Na2Li2MnO4 (Cmcm) | r2SCAN | maximum site-projected spin moment: 2.710 Bohr magnetons
YFeNi₃B (P6/mmm) | PBE | maximum site-projected spin moment: 2.570 Bohr magnetons
α-Sr₂CrO₄ | vdW-DF (remark: not the ground state) | maximum site-projected spin moment: 1.815 Bohr magnetons
CdNiCl₄ (C2/m) | LDA (VWN)+U | maximum site-projected spin moment: 1.717 Bohr magnetons
CuCrOS (Pm) | PBEsol | maximum site-projected spin moment: 2.709 Bohr magnetons
EuIr₆Ge₄ (P-6m2) | PBE+U | maximum site-projected spin moment: 6.670 Bohr magnetons
Mn₄Zr₃Si₆ (I4/mmm) | PBE | maximum site-projected spin moment: 1.990 Bohr magnetons
Mn3Bi2O8 (Cmce) | r2SCAN | maximum site-projected spin moment: 3.720 Bohr magnetons
MnZrO3 (R-3), -1.6% uniaxial strain along [1-100] | PBE | maximum site-projected spin moment: 4.392 Bohr magnetons
FeNiO2 (C2/m), -2.25% uniaxial strain along [010] | PBEsol | maximum site-projected spin moment: 3.285 Bohr magnetons | E(ε) − E(0): 1.733 meV atom⁻¹ | longitudinal stress in uniaxial tension (+) or compression (−): -3.103 GPa
NaCrSe₂ (C2/m), at 1 GPa | HSE06 (remark: not the ground state) | maximum site-projected spin moment: 3.163 Bohr magnetons; vs measured: NaCrSe2 (R-3m) at ambient pressure: ordered moment 2.3 μB (for Cr, neutron diffraction)
Cr₆InP₄ (P-6m2) | PBE | maximum site-projected spin moment: 1.020 Bohr magnetons
CaLaV₃O₇ (P2₁) | PBE+U | maximum site-projected spin moment: 1.910 Bohr magnetons
AlScFe₂O₆ (R3) | mBJ | maximum site-projected spin moment: 4.041 Bohr magnetons
LaMnFeGe₂ (I-4m2) | PBE | maximum site-projected spin moment: 2.858 Bohr magnetons
K₃CrF₇ (P4/mbm), spins alternating (100) planes | vdW-DF2 | maximum site-projected spin moment: 1.816 Bohr magnetons | energy relative to the FM-initialized state: -0.24 meV per Cr atom